First-principles data

Task: estimate the PBE result for LaMn$_2$Si$_2$(101) (space group I4/mmm) (7.4 Å thick film).
Answer: density of states within about 0.2 eV of the Fermi energy 0.802 states/eV per atom, spin polarisation of the electronic states near the Fermi level -6.51 % and maximum local spin moment 2.769 μB

Task: estimate the PBE result for TiSi(100) (space group Cmmm) (3.7 Å thick film).
Answer: specific surface energy 1.60 J m-2